Y2ScRh3 (P4/mmm) | PET-MAD-S 1.6 (machine-learned potential) | E_form: -0.95 eV per atom
Cs₂CeIBr₅ (Cm) | r2SCAN | E_form: -2.06 eV per atom
VTeSe₄ (C2/m) | LDA (remark: doubtful: it includes the strain energy of another functional's geometry) | E_form: -0.23 eV per atom
Sr₂Y₂O₅ (C2/m) | r2SCAN | E_form: -3.48 eV per atom
Ta₃Nb₄ (I4/mmm) | r2SCAN+SOC (remark: doubtful: it includes the strain energy of another functional's geometry) | E_form: 0.00 eV per atom
CrTe₂I (C2/m), ultrathin sheet, 1 ML | MACE-MPA-0+D3(BJ) (machine-learned potential) | E_form: -0.25 eV per atom
Sr₂Pd₃ZnAlGa₃ (Cm) | PET-OMat-S (machine-learned potential) | E_form: -0.62 eV per atom
scandium monoselenide (P6̄m2) | HSE06 (remark: doubtful: it includes the strain energy of another functional's geometry) | E_form: -1.68 eV per atom